We ran revPBE+D3(BJ) on Cu substituting for Zn (site 1 of 2) in MgCdZn2O4 (Pm) (25% Cu) and found that its M_tot per cell is 1 Bohr magnetons and its largest atomic spin magnetic moment is 0.801 Bohr magnetons.

We ran B3LYP on the point defect In_Sn in CdSnO3 (R32, no. 155) (1 out of 6) (remark: doubtful) and found that its M_tot per cell is 0.000 Bohr magnetons and its largest atomic spin magnetic moment is 0.125 Bohr magnetons.

We ran r²SCAN+D3(BJ) on the point defect N_O (site 3 of 3) in GeSi2O6 (C2, no. 5) (2.78% N-doped) and found that its M_tot per cell is 1 Bohr magnetons and its largest atomic spin magnetic moment is 0.577 Bohr magnetons.

When the point defect Cu_Hf in ferroelectric orthorhombic HfO2 (1 out of 8) is calculated with DFT (r2SCAN), the M_tot per cell is 1 Bohr magnetons and the largest atomic spin magnetic moment is 0.392 Bohr magnetons.

We ran DFT-PBEsol on the point defect Cu_i⁰ in wurtzite MgSe (P63mc, no. 186) (36-atom host supercell) (remark: doubtful: the moment doesn't fit the electron count, so bands are partly filled on this k-mesh) and found that its M_tot per cell is 0.750 Bohr magnetons and its largest atomic spin magnetic moment is 0.122 Bohr magnetons.

When the point defect V_Zn⁰ in Mg2ZnO3 (P-3m1, no. 164) (24-atom host supercell) is calculated with DFT-PBE, the M_tot per cell is 2 Bohr magnetons and the largest atomic spin magnetic moment is 0.200 Bohr magnetons.

When Sb substituting for Zr in BaSrHfZrO6 (I-4) (1 in 4) is calculated with DFT-PBEsol (remark: doubtful: the moment doesn't fit the electron count, so bands are partly filled on this k-mesh), the M_tot per cell is 0.778 Bohr magnetons and the largest atomic spin magnetic moment is 0.402 Bohr magnetons.

We ran DFT-PBE on the point defect Zn_Pt in La3GdPt4Bi4 (P-43m, no. 215) (1 out of 8) and found that its M_tot per cell is 13.93 Bohr magnetons and its largest atomic spin magnetic moment is 6.929 Bohr magnetons.

When the point defect V_Zn⁰ in B3 ZnO (32-atom host supercell) is calculated with DFT-PBE (remark: doubtful: the moment doesn't fit the electron count, so bands are partly filled on this k-mesh), the M_tot per cell is 1.778 Bohr magnetons and the largest atomic spin magnetic moment is 0.214 Bohr magnetons.

When C substituting for N (site 3 of 4) in GeSi2N4 (P21/m) (1 in 16) is calculated with DFT-PBEsol, the M_tot per cell is 1 Bohr magnetons and the largest atomic spin magnetic moment is 0.385 Bohr magnetons.

We ran DFT (r2SCAN) on a neutral Cl interstitial in alpha-CsCl (Pm-3m) (32-atom cell) and found that its M_tot per cell is 1 Bohr magnetons and its largest atomic spin magnetic moment is 0.251 Bohr magnetons.

We ran DFT-PBEsol on the point defect Sc_i⁰ in SrSc2ZrO6 (Pmc21, no. 26) (40-atom host supercell) and found that its M_tot per cell is 1 Bohr magnetons and its largest atomic spin magnetic moment is 0.203 Bohr magnetons.

When the point defect V_As⁰ in In3P2As (P3m1, no. 156) (24-atom host supercell) is calculated with DFT-PBE (remark: doubtful), the M_tot per cell is 0.436 Bohr magnetons and the largest atomic spin magnetic moment is 0.095 Bohr magnetons.

We ran r²SCAN+rVV10 on the point defect V_O⁰ (site 3 of 4) in phoenicochroite (CrPb2O5) (32-atom host supercell) and found that its M_tot per cell is 2 Bohr magnetons and its largest atomic spin magnetic moment is 0.766 Bohr magnetons.

We ran DFT-PBE on the point defect F_i⁰ in Sn5Si7 (P3m1, no. 156) (36-atom host supercell) (remark: doubtful) and found that its M_tot per cell is 0.333 Bohr magnetons and its largest atomic spin magnetic moment is 0.060 Bohr magnetons.

We ran PBE+D3(BJ) on the point defect C_N (next to 4 Ga) in ordered Ga0.8Al0.2N (I-4, no. 82) (1 out of 15) (remark: doubtful: the moment doesn't fit the electron count, so bands are partly filled on this k-mesh) and found that its M_tot per cell is 0.777 Bohr magnetons and its largest atomic spin magnetic moment is 0.096 Bohr magnetons.